Calculated properties

hydroxylated anatase TiO2(001), with 4.7 terminal OH per nm², O atom (in C9H21O6Ti; bonded to H and O; donating an H bond to O) of the adsorbed product of the step O-Ti(OiPr)3* + O3 → O-Ti(OiPr)2(OCMe2-OOOH)* (earlier: Ti(OiPr)4 binds at O-H and loses OiPr as iPrOH), coverage 0.78 per nm² by HSE06 ΔSCF on r2SCAN+rVV10 geometries (remark: its lab check passed, but had no case like this; the real surface's full reconstruction is left out; the product may have lower forms; less sure, as electrons probably drifted into a level that the hole pulls down) => BE(O 1s) relative to E_vac of the surface prior to adsorption (single-line experimental calibration) 539.15 eV, oxygen 1s core-electron binding energy shift (ΔCEBE) from the same level in the substrate 3.40 eV
α-cristobalite SiO2(101) surface with 4.9 single silanol groups per nm², surface O atom (bonded to H and Si, and to Hf of the adsorbate; level with the adsorbate-free surface's top heavy atom) beside the adsorbed product of the step O-HfCl2(OH)* + H2O → O-HfCl(OH)2* + HCl (earlier: HfCl4 binds at O-H and loses Cl as HCl, then H2O replaces the grafted group's Cl with OH, releasing HCl), adsorption density 0.61 nm⁻² by PBEsol ΔSCF on r2SCAN+rVV10 geometries (remark: its lab check passed, but had no case like this; the product may have lower forms) => BE(O 1s) relative to E_vac of the surface prior to adsorption (single-line experimental calibration) 539.59 eV, oxygen 1s core-electron binding energy shift (ΔCEBE) from the same level in the substrate 1.64 eV
bare W(110), O atom (in C5MoO5; bonded to C, and to 2 W of the surface) of the adsorbed product of the step Mo(CO)6 → Mo(CO)5* + CO*, coverage 0.88 per nm² by RPBE ΔSCF on r2SCAN+rVV10 geometries (remark: its lab check passed, but had no case like this; the product may have lower forms) => O 1s core-electron binding energy (CEBE) from E_F on a scale anchored to one measured line 531.46 eV
hydroxylated α-Al2O3(0001), with 15.3 bridging OH per nm², surface O atom (bonded to Al, and to B of the adsorbate; 0.3 Å above the adsorbate-free surface's top heavy atom) beside the adsorbed product of the step O-H* + BCl3 → O-BCl2* + HCl, coverage 0.73 per nm² by PBEsol ΔSCF on r2SCAN+rVV10 geometries (remark: its lab check passed, but had no case like this; the product may have lower forms) => BE(O 1s) relative to E_vac of the surface prior to adsorption (single-line experimental calibration) 536.24 eV, oxygen 1s core-electron binding energy shift (ΔCEBE) from the same level in the substrate 1.90 eV
all-amorphous ZrO2-on-Al2O3 stack, mean line of the regular O atoms inside the amorphous ZrO2 in a stack by PBEsol ΔSCF on HSE06 geometries (remark: one small model of the interface) => O 1s core-level binding energy referenced to the a-ZrO2 VBM (calibrated against one experimental line) 528.38 eV
0.25 ML O(hcp)/Ru(0001)-(2×2), O atom (in OS; bonded to S, and to Ru of the surface) of reacted SOCl2 (split into OS (on Ru) and 2 × Cl (on Ru)), adsorption density 0.99 nm⁻² by r2SCAN ΔSCF on r2SCAN+rVV10 geometries (remark: other products may be lower) => O 1s core-electron binding energy (CEBE) from E_F on a scale anchored to one measured line 529.90 eV
hydroxylated m-HfO2(001) at a bridging OH coverage of 7.6 nm⁻², surface O atom (bonded to 2 Hf, and to Mo of the adsorbate; 0.2 Å below the adsorbate-free surface's top heavy atom) beside the adsorbed product of the step O-H* + MoO2Cl2 → O-MoO2Cl* + HCl, adsorption density 0.95 nm⁻² by PBEsol ΔSCF on r2SCAN+rVV10 geometries (remark: its lab check passed, but had no case like this; the product may have lower forms) => BE(O 1s) relative to E_vac of the surface prior to adsorption (single-line experimental calibration) 535.95 eV, oxygen 1s core-electron binding energy shift (ΔCEBE) from the same level in the substrate 0.55 eV
monoclinic HfO2(010) between TiN(001) electrodes with 3.7 more O per nm², added O atom (bonded to 6 Ti at 2.17 to 2.22 Å; 4.2 Å into the electrode from the electrode's outer plane) at O on N's site (4.2 Å into the electrode from the electrode's outer plane) in a stack by PBEsol ΔSCF on r2SCAN geometries (remark: atoms' shifts narrowly missed their lab check; one small model of the interface) => BE(O 1s) from the Fermi level after calibration against a single measured line 531.41 eV
Mo(110)-(2×1) with 0.5 ML of O in threefold hollow sites, surface O atom (bonded to 3 Mo, and to Ru of the adsorbate; 0.1 Å above the adsorbate-free surface's top heavy atom) beside reacted (benzene)(1,3-cyclohexadiene)ruthenium (split into C6H8Ru (on Mo and O) and C6H6 (with no bond to the surface)), adsorption density 0.89 nm⁻² by RPBE ΔSCF on r2SCAN+rVV10 geometries (remark: its lab check passed, but had no case like this; other products may be lower) => O 1s core-electron binding energy (CEBE) from E_F on a scale anchored to one measured line 530.66 eV
amorphous InGaZnO4 with a surface OH density of 6.9 nm⁻², surface O atom (bonded to Ga, and to Ta of the adsorbate; 0.3 Å above the adsorbate-free surface's top heavy atom) beside the adsorbed product of the step O-TaCl4* + H2O → O-TaCl3(OH)* + HCl (earlier: TaCl5 binds at O-H and loses Cl as HCl), adsorption density 0.86 nm⁻² by PBEsol ΔSCF on r2SCAN+rVV10 geometries (remark: its lab check passed, but had no case like this; one small patch, and a learned potential made the glass; the surface is metastable, as it has a lower form; the product may have lower forms) => BE(O 1s) relative to E_vac of the surface prior to adsorption (single-line experimental calibration) 536.24 eV, oxygen 1s core-electron binding energy shift (ΔCEBE) from the same level in the substrate 1.59 eV
gaseous propionic acid (EtCOOH), O atom (bonded to C), isolated, in vacuum by PBEsol ΔSCF on r2SCAN+rVV10 geometries => binding energy E_b of the oxygen 1s level with respect to the vacuum level on a scale anchored to one measured peak 538.13 eV, O 1s chemical shift referenced to the oxygen atom bonded to 2 H in the free H2O molecule -1.77 eV
Al2O3 (amorphous) between the (110) faces of two molybdenum electrodes, O atom (bonded to 4 Al at 1.82 to 2.08 Å; 3.1 Å into the amorphous Al2O3 from the electrode's outer plane) in a stack by r2SCAN ΔSCF (remark: atoms' shifts narrowly missed their lab check; one small model of the interface; the stack has a lower, rebuilt form; the oxide's binding energies are probably too high) => BE(O 1s) from the Fermi level after calibration against a single measured line 531.45 eV